Compound & Space group & System & Theory & Remark & Direction-averaged in-plane stress σ$_{ip}$ (positive for tension) [GPa] \\
\hline
D022 TaGa$_{3}$ & - & under biaxial strain of -1.2% in the (001) plane & PBEsol & - & -4.359 \\
delafossite copper aluminum oxide & R$\bar{3}$m & (0001) plane strained biaxially by +1%, remaining dimensions unchanged & PBEsol & doubtful & 3.892 \\